r²SCAN gives the Ir2Co3 (110) surface [I4/mmm] (5.6 Å thin film) a magnetic moment per atom of 1.4 μB/atom.
GGA-PBEsol gives the YMnGe (001) surface [P4/nmm] (14.3 Å thin film) a magnetic moment per atom of 0.7 μB/atom.
HISS gives the FeCo3 (11-20) surface [R-3m] (6.2 Å thin film) a magnetic moment per atom of 2.2 μB/atom.
GGA-PBEsol gives BaCoAuP [P4/nmm] a magnetic moment per atom of 0.1 μB/atom.
GGA-PBEsol predicts that ReAu5 [Amm2] has a magnetic moment per atom of 0.1 μB/atom.
LDA predicts that the dimanganese boride (010) surface [Fddd] (3.5 Å thin film) has a magnetic moment per atom of 1.5 μB/atom.
PBEsol+SOC predicts that plutonium dodecaboride [Fm-3m] has a magnetic moment per atom of 0.3 μB/atom.
LDA predicts that the NiCu (10-10) surface [P63/mmc] (6.4 Å thin film) has a magnetic moment per atom of 0.2 μB/atom.
vdW-DF2 gives CeAgSi2 [Cmcm] a magnetic moment per atom of 0.1 μB/atom.
HSEsol predicts that the FeCoPt (110) surface [I4mm] (3.8 Å thin film) (remark: doubtful: the cells may be in different spin or electronic states, so their differences needn't come from the stated change) has a magnetic moment per atom of 2.0 μB/atom.
GGA-PBEsol predicts that the (010) surface of MnFeGe [Pmmn] (3.8 Å film) has a magnetic moment per atom of 1.8 μB/atom.
HSE gives the AlB2-type gadolinium diboride (11-20) surface (8.2 Å thin film) a magnetic moment per atom of 2.4 μB/atom.